formula, system, method, force pulling the NH back (at 91.62 fs) [eV/Å]
"initially bare β-Si3N4(10-10), then modified (added HF: 0.8 per nm²)", "recoil ejection of NH from the surface, kick along the outward normal to the group NH as a whole, which has 2 N-Si bonds to the surface and whose N lies 2.06 Å below the highest atom, 1.32 nm² cell at 0 K, one trajectory after a recoil of 9.198 eV", r2SCAN molecular dynamics, -0.01